Calculated properties

Task: estimate the MS2 result for the (100) surface of CoGa3 [P42/mnm] (15.5 Å film).
Answer: DOS near EF (about ±0.2 eV) 0.460 states/eV per atom

Q: What does PBEsol give for the (10-10) surface of Sc3Cu4Si2 [P-62m] (16.4 Å film)?
A: The work function is 3.53 eV.

Q: What does r2SCAN+D3(BJ) give for a H_i[0] center in Cu7BiO12 [Im-3] (40-atom cell, from the pure elements)?
A: The defect formation enthalpy ΔHf is -0.87 eV.

Q: What does PBEsol give for Nb2CrRu [P4/mmm] (remark: without LO-TO splitting)?
A: The maximum zone-center phonon frequency (no LO-TO splitting) is 280 cm-1.